| crystal | symmetry | case | theory | remark | result |
|---|---|---|---|---|---|
| amorphous In-Ga-Zn-O (In:Ga:Zn = 3:1:2) | - | In atom (bonded to 6 O at 2.10 to 2.43 Å), melt-quench model no. 3, without defects | r²SCAN with semicore states | such values missed their lab check, which had only other elements; a learned potential made the glass; the sign means little, as η is near 1 | quadrupole coupling C_Q of ¹¹⁵In -212 MHz |
| La-doped wurtzite ZnO with La on 8.33% of cation sites and charge-compensating vacancies on 4.17% of cation sites | - | 0 GPa, Zn42La4O48 quasirandom supercell, single configuration | LDA | not checked against measurements | longitudinal sound speed along c at open circuit 6.13 km/s |
| substitutional zinc impurity on a host site 2.2 Å below the stepped (211) face of rhodium | - | - | r²SCAN+rVV10 on rescaled rev-vdW-DF2 geometries | the same calculation in rev-vdW-DF2 missed its lab check on pure metals; the slab may have a lower magnetic state | substitution energy (Zn taken from solid Zn, Rh returned to solid Rh) -0.85 eV; segregation energy (from the like site 4.5 Å deep, negative if this site is favored) -0.43 eV |
| otherwise clean Si(001)-2×1 with one Sb atom as the first atom's dimer partner | - | reaction H* + H* → H2(g) (recombinative desorption) at neighbouring atoms of two dimers in one row (Si-H and Si-H), 2.36 nm² simulation cell | transition-state theory on r²SCAN+rVV10 | this method missed its lab check on barriers; a bare dimer is flat rather than buckled in some state | log10 of the rate constant of crossing the barrier in s⁻¹ (400 °C) -2.7; log10 of the rate constant of crossing the barrier in s⁻¹ (600 °C) 1.1; log10 of the rate constant of crossing the barrier in s⁻¹ (800 °C) 3.6; log10 of the rate constant of crossing the barrier in s⁻¹ (1000 °C) 5.2 |
| IGZO | P2/m, no. 10 | complex formed by a Si substitutional on Ga and interstitial O (Si_Ga–O_i), Ga and Zn ordered in rows, charge 0, spin 1/2, about C1 symmetry, nucleus: O with 1 Si at 1.70 Å and 1 Ga at 1.83 Å, 2.02 Å from the atom with the most spin | PBEsol on HSE06 geometries | this charge is never the stable one | isotropic ¹⁷O hyperfine coupling a -48.6 MHz; axial ¹⁷O hyperfine coupling b (A∥ = a + 2b) -65.9 MHz; quadrupole coupling eQVzz/h of ¹⁷O 6.86 MHz; net spin on the atom (in its Voronoi cell) 0.403 electrons |
| bare monoclinic WO3(001) | - | etch step CH3Cl(g) → CH3 (on 1 O) + Cl (on 1 W) (CH3Cl breaking its C-Cl bond), 1.08 nm² cell | r²SCAN+rVV10 | not checked against measurements | adsorption energy before reaction (negative if bound) -0.72 eV; reaction energy (from the separated reactants to the product) -0.39 eV |
| gaseous Ru(CO)4(N2) | - | name: tetracarbonyl(dinitrogen)ruthenium | ωB97M-V without VV10//ωB97X-D3(BJ) | not checked against measurements | mean static electronic polarizability 16.8 Å³ |
| polar orthorhombic (Pca21) ZrO2 with Y on 6.25% of the cation sites and F on 3.12% of the anion sites | - | at zero stress, single quasirandom Zr30Y2O62F2 supercell without domain walls, tensor axes: 1 long axis, 3 along P (P = 0 in fluorite) | r²SCAN+rVV10 | not checked against measurements | piezoelectric constant e33 -1.56 C/m²; piezoelectric constant e31 -1.55 C/m²; piezoelectric constant e32 -1.80 C/m²; piezoelectric constant e15 -0.25 C/m²; piezoelectric constant e24 0.70 C/m² |